| compound | symmetry | case | method | remark | result |
|---|---|---|---|---|---|
| Nb2AsP | Imm2 | - | PET-OMat-S (machine-learned potential) | - | bulk elastic modulus 172 GPa |
| 2H-MoS2 | P63/mmc | neutral Mo vacancy, 24-atom cell | hybrid DFT (HSE06) | doubtful: the moment doesn't fit the electron count, so bands are partly filled on this k-mesh | calculated energy gap between occupied and unoccupied states 0.000 eV; net spin magnetic moment per cell 1.5 Bohr magnetons; maximum site-projected spin moment 0.183 Bohr magnetons |
| Hf2Ti3N5 | I4/mmm | neutral N vacancy (next to 5 Hf and 1 Ti), 50-atom cell, from the pure elements | DFT-PBEsol | - | E_form 3.27 eV |
| 3R-Nb2CS2 | - | - | rev-vdW-DF2 | - | density of states N(E) averaged over approximately EF ± 0.2 eV 0.313 states/eV per atom |